| compound | space group | theory | result |
|---|---|---|---|
| RbMn$_{6}$Ge$_{2}$ | P4/mmm | DFT (r2SCAN) | mass per unit volume 4.94 g/cm³; energy relative to the most stable decomposition products 81 meV per atom; cohesive energy 3.16 eV atom⁻¹; DOS at E$_{F}$ 0.38 per eV per atom |
| Ba$_{2}$CdHfO$_{5}$ | Pmma | DFT (r2SCAN) | mass per unit volume 7.20 g/cm³; energy relative to the most stable decomposition products 78 meV per atom; cohesive energy 5.72 eV atom⁻¹ |
| LuZn$_{8}$Co$_{15}$S$_{32}$ | R$\bar{3}$m | HSEsol | mass per unit volume 4.95 g/cm³; energy relative to the most stable decomposition products 61 meV per atom |
| Be$_{2}$GeSiAs$_{4}$ | P2$_{1}$ | r2SCAN+rVV10 | mass per unit volume 4.53 g/cm³; cohesive energy 3.87 eV atom⁻¹ |
| MgNi$_{2}$O$_{4}$ | I4$_{1}$/amd | r2SCAN+U | mass per unit volume 4.90 g/cm³; energy relative to the most stable decomposition products 37 meV per atom |
| Li$_{2}$MgZnP$_{2}$ | I$\bar{4}$2d | DFT (r2SCAN) | mass per unit volume 2.74 g/cm³; energy relative to the most stable decomposition products 16 meV per atom; cohesive energy 2.95 eV atom⁻¹ |
| Nd$_{28}$C$_{2}$O$_{41}$ | P$\bar{1}$ | DFT (r2SCAN) | mass per unit volume 7.10 g/cm³; energy relative to the most stable decomposition products 24 meV per atom |
| KHf$_{6}$N$_{8}$ | P2/m | DFT (r2SCAN) | mass per unit volume 9.38 g/cm³; energy relative to the most stable decomposition products 53 meV per atom; cohesive energy 6.88 eV atom⁻¹; DOS at E$_{F}$ 0.17 per eV per atom |
| YAlN$_{2}$ | Pnma | DFT (r2SCAN) | mass per unit volume 4.97 g/cm³; energy relative to the most stable decomposition products 132 meV per atom; cohesive energy 5.99 eV atom⁻¹ |
| BaPr$_{2}$NiO$_{5}$ | P4/mbm | DFT (r2SCAN) | mass per unit volume 7.05 g/cm³; energy relative to the most stable decomposition products -36 meV per atom |
| Pb$_{2}$RuIrO$_{7}$ | Imma | DFT (r2SCAN) | mass per unit volume 9.97 g/cm³; energy relative to the most stable decomposition products 15 meV per atom; cohesive energy 4.68 eV atom⁻¹; DOS at E$_{F}$ 0.21 per eV per atom |
| Y3Pa3Ge2Si9 | Pmm2 | DFT (r2SCAN) | mass per unit volume 6.79 g/cm³; energy relative to the most stable decomposition products 26 meV per atom; cohesive energy 5.38 eV atom⁻¹; DOS at E$_{F}$ 0.70 per eV per atom |